Simulation summary

triclinic NH$_{4}$AgMoSe$_{4}$ in P1 by r²SCAN+rVV10 => V/N 18.0 Å3/atom
orthorhombic Ba$_{2}$Mg$_{3}$Bi$_{4}$ in Cmce by r²SCAN+rVV10 => V/N 31.1 Å3/atom
monoclinic CsRb$_{2}$CrCl$_{8}$ in P2/m by r²SCAN+U+rVV10 => V/N 27.8 Å3/atom
TaPd4Pt4 in I4/mmm by r2SCAN meta-GGA => V/N 15.2 Å3/atom